crystal & system & method & remark & result \\
\hline
m-HfO$_{2}$ (001) slab in vacuum (P21/c, 6 cation layers) & at +1.5% biaxial strain, bare & PBEsol on r²SCAN+rVV10 geometries & not checked against measurements & surface energy (mean of both faces, relative to the equally strained crystal) 1.73 J/m2; energy relative to the bulk monoclinic (P21/c) phase without strain 508.3 meV per cation; energy of the equally strained crystal that it was cut from relative to the bulk monoclinic (P21/c) phase without strain 19.6 meV per cation; magnitude of the difference between its faces' vacuum levels 0.00 eV \\
slab model of the tetragonal ZrO$_{2}$ (112) surface (P42/nmc, free-standing, 8 cation layers) & indexed on a 3.6 × 3.6 × 5.2 Å cell, with 1 × (O added as a peroxide) on each face per 37 Å² cell & r²SCAN+rVV10 & not checked against measurements & surface energy (mean of both faces, relative to the crystal and free O2 at 0 K) 1.69 J/m2; energy relative to the bulk monoclinic (P21/c) phase and free O2 at 0 K 549.3 meV per cation; energy of the crystal that it was cut from relative to the bulk monoclinic (P21/c) phase 60.9 meV per cation; energy change from the bare film (per O added as a peroxide, taking up O2, negative if favorable) -0.574 eV; magnitude of the difference between its faces' vacuum levels 0.00 eV; change in ionisation energy from the bare film (from the bulk band edge, mean of both faces) 1.20 eV \\